Ta2Co2Zn (P4/mbm)
functional: r2SCAN
abs(m_spin) on Co (SOC): 0.73 μ_B

Y3Sc3In2 (Pmmm)
functional: r2SCAN
DOS(E_F): 0.78 per eV per atom